Simulation summary

Compound & Symmetry & Functional & Result & lab value \\
\hline
α-manganous sulfate & - & r²SCAN+U & density 3.44 g/cm³; energy above competing phases -130 meV/atom & density 3.47 g/cm³ (α, X-ray density, from lattice constants) \\
ZnMnO$_3$ & R-3 & r²SCAN+rVV10 & density 5.80 g/cm³; energy above competing phases 3 meV/atom; cohesive energy 4.69 eV/atom & - \\
monoclinic scandium sesquioxide & - & DFT-r2SCAN & density 4.14 g/cm³; energy above competing phases 66 meV/atom; cohesive energy 7.11 eV/atom & density 4.163 g/cm³ (monoclinic); Sc2O3 (Ia-3): cohesive energy 7.07 eV per atom (heats of formation) \\
Mn3Ag & Pm-3m & DFT-r2SCAN & density 7.19 g/cm³; energy above competing phases 106 meV/atom; cohesive energy 3.06 eV/atom; states at Fermi level 0.59 per eV per atom & - \\
Sc$_3$GaS$_6$ & R3 & DFT-r2SCAN & density 3.22 g/cm³; energy above competing phases 103 meV/atom; cohesive energy 5.01 eV/atom & - \\
La$_3$Fe & Pnma & DFT-r2SCAN & density 6.37 g/cm³; cohesive energy 3.97 eV/atom; states at Fermi level 0.84 per eV per atom & - \\
MgPt$_7$Ge$_2$ & I4/mmm & DFT-r2SCAN & density 15.90 g/cm³; energy above competing phases -4 meV/atom; cohesive energy 5.44 eV/atom; states at Fermi level 0.49 per eV per atom & - \\
MnPd7Ge2 & I4/mmm & DFT-r2SCAN & density 9.94 g/cm³; energy above competing phases 15 meV/atom; cohesive energy 4.43 eV/atom; states at Fermi level 0.33 per eV per atom & - \\
ScZr$_3$ & P6$_3$/mmc & DFT-r2SCAN & density 5.61 g/cm³; energy above competing phases 7 meV/atom; cohesive energy 5.28 eV/atom; states at Fermi level 0.70 per eV per atom & - \\
Bi$_2$Fe$_2$In$_2$O$_9$ & Pbam & r²SCAN+U & density 6.86 g/cm³; energy above competing phases 78 meV/atom & - \\
BaGaBi$_2$ & C2/c & DFT-r2SCAN & density 7.75 g/cm³; energy above competing phases 54 meV/atom; cohesive energy 2.94 eV/atom; states at Fermi level 0.42 per eV per atom & - \\
BaSrO$_2$ & R-3m & DFT-r2SCAN & density 5.57 g/cm³; energy above competing phases 23 meV/atom; cohesive energy 5.21 eV/atom & - \\
sodium thallide & Cmcm & r²SCAN+rVV10 & density 6.63 g/cm³; cohesive energy 1.84 eV/atom; states at Fermi level 0.46 per eV per atom & - \\
WRu4Ga3 & R-3m & rev-vdW-DF2 & density 11.82 g/cm³; energy above competing phases -20 meV/atom; states at Fermi level 0.33 per eV per atom & - \\
NdGaTe$_2$ & R-3m & r²SCAN+rVV10 & density 6.04 g/cm³; energy above competing phases 121 meV/atom & - \\
LaCu$_7$O$_{12}$ & Im-3 & r²SCAN+U & density 6.62 g/cm³; energy above competing phases 83 meV/atom & - \\
LuHf$_4$N$_5$ & I4/m & DFT-r2SCAN & density 13.46 g/cm³; energy above competing phases 31 meV/atom; cohesive energy 7.30 eV/atom; states at Fermi level 0.27 per eV per atom & - \\
Ba$_4$Ge$_2$Te$_5$Se$_3$ & P1 & r²SCAN+rVV10 & density 5.35 g/cm³; energy above competing phases 14 meV/atom; cohesive energy 4.08 eV/atom & - \\
Zn2TeS & R3m & r²SCAN+rVV10 & density 5.11 g/cm³; energy above competing phases 83 meV/atom; cohesive energy 2.91 eV/atom & - \\
Sr3GaWO7 & I4mm & r²SCAN+U & density 6.49 g/cm³; energy above competing phases 47 meV/atom & - \\
Bi$_6$SnO$_{12}$ & R-3 & DFT-r2SCAN & density 9.06 g/cm³; energy above competing phases 96 meV/atom; cohesive energy 3.93 eV/atom; states at Fermi level 0.44 per eV per atom & - \\
413 MAX phase AlTi$_4$N$_3$ & - & DFT-r2SCAN & density 4.81 g/cm³; energy above competing phases -23 meV/atom; cohesive energy 6.23 eV/atom; states at Fermi level 0.15 per eV per atom & density 4.7 g/cm³ (413 MAX phase) \\
Hf$_2$HgN & P6$_3$/mmc & DFT-r2SCAN & density 14.37 g/cm³; energy above competing phases -21 meV/atom; cohesive energy 5.63 eV/atom; states at Fermi level 0.30 per eV per atom & - \\
Sr$_2$Cu$_2$HfSe$_5$ & C2/m & DFT-r2SCAN & density 6.22 g/cm³; energy above competing phases 12 meV/atom; cohesive energy 4.50 eV/atom & - \\
V$_3$Al$_2$C & P4$_1$32 & DFT-r2SCAN & density 4.97 g/cm³; energy above competing phases 25 meV/atom; cohesive energy 5.27 eV/atom; states at Fermi level 0.51 per eV per atom & - \\
Sr$_3$Ta$_4$O$_{12}$ & Im-3 & DFT-r2SCAN & density 7.68 g/cm³; energy above competing phases 26 meV/atom; cohesive energy 6.98 eV/atom; states at Fermi level 0.18 per eV per atom & - \\
La$_2$BiN & P4/nmm & DFT-r2SCAN & density 7.45 g/cm³; energy above competing phases -45 meV/atom; cohesive energy 5.23 eV/atom; states at Fermi level 0.06 per eV per atom & - \\
ScCo$_2$B$_2$ & I4/mmm & DFT-r2SCAN & density 6.07 g/cm³; energy above competing phases -12 meV/atom; cohesive energy 5.73 eV/atom; states at Fermi level 0.36 per eV per atom & - \\
Th$_2$Rh$_6$Be & Fm-3m & DFT-r2SCAN & density 12.31 g/cm³; energy above competing phases -20 meV/atom; cohesive energy 6.18 eV/atom; states at Fermi level 0.85 per eV per atom & - \\
TlTaCl$_6$ & C2/c & r²SCAN+rVV10 & density 4.81 g/cm³; energy above competing phases -54 meV/atom; cohesive energy 3.89 eV/atom & - \\
double perovskite strontium copper tellurate & - & r²SCAN+U+rVV10 & density 6.18 g/cm³; energy above competing phases -26 meV/atom & - \\
BiPdSe & F-43m & r²SCAN+rVV10 & density 9.40 g/cm³; energy above competing phases 173 meV/atom; cohesive energy 3.45 eV/atom; states at Fermi level 0.28 per eV per atom & BiPdSe (padmaite, P213): density 9.86 g/cm³ (calculated from X-ray cell) \\